WSnF<sub>6</sub> in C2/c
functional: r2SCAN+U
formation energy: -2.6 eV/atom

Ir<sub>3</sub>CoLa<sub>2</sub>P<sub>4</sub> in P-4m2
functional: DFT (r2SCAN)
mean Bader basin volume (La): 19.1 Å³
mean Bader basin volume (Co): 12.6 Å³
mean Bader basin volume (Ir): 19.0 Å³
mean Bader basin volume (P): 15.1 Å³

SnPd<sub>8</sub> in I4/mmm
functional: DFT (r2SCAN)
reflectance (450 nm): 59 %
reflectance (550 nm): 64 %
reflectance (633 nm): 67 %
reflectance (650 nm): 67 %

CoLiCl<sub>3</sub> in P2<sub>1</sub>/m
functional: r2SCAN+U+rVV10 shifted to the HSE06 gap
refractive index at 589 nm (at 4° from c): 1.73
refractive index at 589 nm (along b): 1.74
refractive index at 589 nm (nearly perpendicular to the bc plane): 1.75

Al<sub>4</sub>CoSc in Cmcm
functional: DFT (r2SCAN)
quadrupole coupling size (Co): 29.6 MHz
highest NQR line (Co): 6.35 MHz

PrNaO<sub>2</sub> in I4<sub>1</sub>/amd
functional: DFT (r2SCAN)
distance to the next valence band: 0.00 eV

PtPdB in Pmn2<sub>1</sub>
functional: DFT (r2SCAN)
electrons per atom (filled shells, Pd 4d): 9.2
band centre from the Fermi level (filled shells, Pd 4d): -3.25 eV
electrons per atom (filled shells, Pt 5d): 8.9
band centre from the Fermi level (filled shells, Pt 5d): -3.74 eV
electrons per atom (filled shells, B 2p): 2.4
band centre from the Fermi level (filled shells, B 2p): -4.96 eV

Ba3Au8 in Immm
functional: DFT (r2SCAN)
states at Fermi level with spin-orbit coupling: 0.29 per eV per atom

Al<sub>5</sub>Zn<sub>2</sub> in C2/c
functional: DFT (r2SCAN)
plasma frequency: 9.40 eV
rms Fermi velocity: 12.4 ×10⁵ m/s
resistivity times mean free path: 7.40 ×10⁻¹⁶ Ω m²
lowest plasma frequency: 9.06 eV
highest plasma frequency: 9.77 eV
resistivity times mean free path along best axis: 7.07 ×10⁻¹⁶ Ω m²

AlAg<sub>3</sub>Y in P2<sub>1</sub>/m
functional: DFT (r2SCAN)
electrons per atom (filled shells, Y 4d): 2.1
band centre from the Fermi level (filled shells, Y 4d): -2.28 eV
electrons per atom (filled shells, Ag 4d): 9.8
band centre from the Fermi level (filled shells, Ag 4d): -5.38 eV
electrons per atom (filled shells, Al 3p): 2.6
band centre from the Fermi level (filled shells, Al 3p): -3.09 eV

Bi2Co2O7 in Fd-3m
functional: hybrid DFT (HSE06)
sizes of the largest moments within atomic spheres (O): 0.21 μB
sizes of the largest moments within atomic spheres (Co): 0.16 μB

Zn<sub>6</sub>Au<sub>5</sub>Mn in Immm
functional: DFT (r2SCAN)
states at the Fermi level per eV per atom of its element (Mn 3d): 0.50
states at the Fermi level per eV per atom of its element (Au 5d): 0.061
states at the Fermi level per eV per atom of its element (Zn 3d): 0.005